Calculated properties

an O vacancy with added H near the interface of amorphous HfO2 on amorphous InGa3Zn2O8 (2.0 Å into the amorphous HfO2 from interface 1) was studied in HISS (remark: one site in one model; includes a wider rearrangement of the stack; a lower structure may be missing; the passivant doesn't stay bonded at the defect; not checked against measurements), where its passivation reaction energy referenced to H2 molecules, with the Fermi level at mid-gap of amorphous InGa3Zn2O8 (negative = exothermic) equals -2.76 eV. a Si dangling bond (backed by three N) with added H near the interface of SiO2 on Si3N4 (6.8 Å into the amorphous Si3N4 from interface 1) was studied in HISS (remark: one site in one model; a lower structure may be missing; not checked against measurements), where its passivation reaction energy referenced to H2 molecules, with the Fermi level at mid-gap of amorphous Si3N4 (negative = exothermic) equals -0.09 eV. O vacancy with 2 added H atoms near the amorphous HfO2/amorphous In3GaZn2O8 interface (0.1 Å into the amorphous HfO2 from interface 1) was studied in HISS (remark: one site in one model; a lower structure may be missing; the passivant doesn't stay bonded at the defect; a nearby site is lower; a lower state of another sort isn't counted; not checked against measurements), where its passivation reaction energy referenced to H2 molecules, with the Fermi level at mid-gap of amorphous In3GaZn2O8 (negative = exothermic) equals -3.06 eV. a dangling bond on twofold Si-coordinated N with H added near the Si2N2O/Si(001) interface (4.6 Å into the amorphous Si2N2O from interface 1) was studied in HISS (remark: one site in one model; a lower structure may be missing; not checked against measurements), where its energy of passivation with H2 molecules as the source or sink of atoms (EF midway between the Si VBM and CBM, negative if exothermic) equals -1.67 eV. oxygen vacancy with 2 incorporated hydrogen atoms near the interface of monoclinic HfO2(001) on amorphous SiO2 (0.5 Å into the monoclinic HfO2 from interface 2) was studied in hybrid DFT (HSE06) (remark: one site in one model; includes a wider rearrangement of the stack; a nearby site is lower; a lower state of another sort isn't counted; not checked against measurements), where its passivation reaction energy (negative if exothermic) exchanging atoms with H2 molecules (Fermi level at mid-gap of monoclinic HfO2) equals -1.36 eV. Within hybrid DFT (HSE06), a regular Si-Si bond with added 2 H near the interface of SiO2 on Si(001) (0.2 Å into the amorphous SiO2 from interface 2) (remark: one site in one model; not checked against measurements) is found to have an energy of passivation with H2 molecules as the source or sink of atoms (EF midway between the Si VBM and CBM, negative if exothermic) of 0.50 eV. Within HISS, substitutional C on the Si site with added H near the SiO2/4H-SiC{0001} interface (3.2 Å into the 4H-SiC from interface 1, the Si face, (0001), of 4H-SiC against SiO2) (remark: one site in one model; the passivant doesn't stay bonded at the defect; not checked against measurements) is found to have a passivation reaction energy Er w.r.t. H2 molecules, with the Fermi energy at the centre of the 4H-SiC band gap (negative values exothermic) of 0.08 eV. defect complex of Cu_Ga and H near the interface of amorphous Al2O3 on amorphous InGaZnO4 (1.9 Å into the amorphous InGaZnO4 from interface 1) was studied in DFT (r2SCAN) (remark: one site in one model; not checked against measurements), where its passivation reaction energy referenced to H2 molecules, with the Fermi level at mid-gap of amorphous InGaZnO4 (negative = exothermic) equals -1.92 eV. A Si dangling bond (backed by three Si, a model of the Pb1 centre) with added H near the interface of Si4O5N2 on Si(001) (1.1 Å into the Si from interface 2) was studied in hybrid DFT (HSE06) (remark: one site in one model; a lower structure may be missing; this method missed its lab check), where its energy of passivation with H2 molecules as the source or sink of atoms (EF midway between the Si VBM and CBM, negative if exothermic) equals -1.06 eV. Ge on In's site with added H near the interface of amorphous HfO2 on amorphous In2O3 (3.1 Å into the amorphous In2O3 from interface 1) was studied in HISS (remark: one site in one model; includes a wider rearrangement of the stack; not checked against measurements), where its passivation reaction energy referenced to H2 molecules, with the Fermi level at mid-gap of amorphous In2O3 (negative = exothermic) equals -2.31 eV. Within DFT (r2SCAN), defect complex of Al_Ga and H near the interface of amorphous SiO2 on amorphous InGaZnO4 (2.6 Å into the amorphous InGaZnO4 from interface 1) (remark: one site in one model; not checked against measurements) is found to have a passivation reaction energy referenced to H2 molecules, with the Fermi level at mid-gap of amorphous InGaZnO4 (negative = exothermic) of -1.70 eV. an O dangling bond (backed by one Si) with added H near the interface of SiO2 on Si0.75Ge0.25(001) strained to Si (5.4 Å into the amorphous SiO2 from interface 1) was studied in DFT (r2SCAN) (remark: one site in one model; a lower structure may be missing; the same calculation in HSE06 missed its lab check), where its energy of reaction for passivation, with the atomic chemical potential fixed by H2 molecules and EF at the centre of the Si0.75Ge0.25 band gap (negative if energy is released) equals -2.10 eV. a Zn vacancy with added H near the interface of amorphous Al2O3 on amorphous InGaZn4O7 (2.4 Å into the amorphous InGaZn4O7 from interface 1) was studied in HISS (remark: one site in one model; includes a wider rearrangement of the stack; not checked against measurements), where its passivation reaction energy referenced to H2 molecules, with the Fermi level at mid-gap of amorphous InGaZn4O7 (negative = exothermic) equals -2.36 eV. Within HISS, defect complex of W_In and H near the interface of amorphous Al2O3 on amorphous In3GaZn2O8 (6.5 Å into the amorphous In3GaZn2O8 from interface 1) (remark: one site in one model; not checked against measurements) is found to have a passivation reaction energy referenced to H2 molecules, with the Fermi level at mid-gap of amorphous In3GaZn2O8 (negative = exothermic) of -1.27 eV. Within DFT (r2SCAN), an As dangling bond (backed by three Ga) with added H near the interface of HfO2 on GaAs(110) (0.9 Å into the GaAs from interface 1, the upper (110) face of GaAs against HfO2) (remark: one site in one model; a lower structure may be missing; not checked against measurements) is found to have an energy of reaction for passivation, with the atomic chemical potential fixed by H2 molecules and EF at the centre of the GaAs band gap (negative if energy is released) of 0.52 eV. Within DFT (r2SCAN), a Si dangling bond with two Si back bonds and one O back bond near the Si(001)/Al2O3 interface after H addition (0.6 Å into the Si from interface 1, the upper (001) face of Si against Al2O3) (remark: one site in one model; a lower structure may be missing; the same calculation in HSE06 missed its lab check) is found to have an energy of passivation with H2 molecules as the source or sink of atoms (EF midway between the Si VBM and CBM, negative if exothermic) of -1.10 eV. defect complex of Hf_Ga and H near the interface of amorphous Al2O3 on amorphous InGa3Zn2O8 (2.2 Å into the amorphous InGa3Zn2O8 from interface 1) was studied in DFT (r2SCAN) (remark: one site in one model; not checked against measurements), where its passivation reaction energy referenced to H2 molecules, with the Fermi level at mid-gap of amorphous InGa3Zn2O8 (negative = exothermic) equals -1.46 eV. a Ga dangling bond (backed by three N) with added H near the interface of Al2O3 on Al0.25Ga0.75N(0001) (0.8 Å into the Al0.25Ga0.75N from interface 1, the Ga face, (0001), of Al0.25Ga0.75N against Al2O3) was studied in HISS (remark: one site in one model; a lower structure may be missing; not checked against measurements), where its energy of reaction for passivation, with the atomic chemical potential fixed by H2 molecules and EF at the centre of the Al0.25Ga0.75N band gap (negative if energy is released) equals 0.09 eV. Within HISS, an N dangling bond (backed by three Ga) with added H near the interface of SiO2 on the polar faces of GaN (1.1 Å into the GaN from interface 2, the N face, (000-1), of GaN against SiO2) (remark: one site in one model; a lower structure may be missing; not checked against measurements) is found to have an energy of reaction for passivation, with the atomic chemical potential fixed by H2 molecules and EF at the centre of the GaN band gap (negative if energy is released) of -2.75 eV. Within HISS, an O vacancy with added H near the interface of orthorhombic Hf0.5Zr0.5O2(100) on amorphous SiO2 (0.3 Å into the orthorhombic Hf0.5Zr0.5O2 from interface 1) (remark: one site in one model; the passivant doesn't stay bonded at the defect; includes a wider rearrangement of the stack; its depth differs with its charge; not checked against measurements) is found to have a passivation reaction energy (negative if exothermic) exchanging atoms with H2 molecules (Fermi level at mid-gap of orthorhombic Hf0.5Zr0.5O2) of -1.17 eV. Within DFT (r2SCAN), a vacant O site with 2 hydrogen atoms introduced, located close to where amorphous Al2O3 meets the (001) face of bixbyite In2O3 (7.3 Å into the bixbyite In2O3 from interface 1) (remark: one site in one model; the passivant doesn't stay bonded at the defect; an unsure charge correction; not checked against measurements) is found to have a passivation reaction energy with respect to H2 molecules, with the Fermi level at midgap of bixbyite In2O3 (negative = exothermic) of -1.63 eV. Within HISS, a Zn vacancy with added H near the interface of amorphous HfO2 on amorphous InGaZn4O7 (2.2 Å into the amorphous InGaZn4O7 from interface 1) (remark: one site in one model; the defect moves or rebonds away from this site; includes a wider rearrangement of the stack; the passivant doesn't stay bonded at the defect; not checked against measurements) is found to have a passivation reaction energy referenced to H2 molecules, with the Fermi level at mid-gap of amorphous InGaZn4O7 (negative = exothermic) of -2.14 eV. Within HISS, a dangling bond on twofold Si-coordinated N with H added near the Si3N4/Si(001) interface (0.7 Å into the Si from interface 1) (remark: one site in one model; a lower structure may be missing; the same calculation in HSE06 missed its lab check) is found to have an energy of passivation with H2 molecules as the source or sink of atoms (EF midway between the Si VBM and CBM, negative if exothermic) of -1.58 eV. Within HISS, a Ga dangling bond (backed by two As and one O) with added H near the interface of Al2O3 on Ga-terminated GaAs(001) (0.5 Å into the GaAs from interface 2, the lower cation-terminated (001) face of GaAs against Al2O3) (remark: one site in one model; a lower structure may be missing; not checked against measurements) is found to have an energy of reaction for passivation, with the atomic chemical potential fixed by H2 molecules and EF at the centre of the GaAs band gap (negative if energy is released) of -0.84 eV.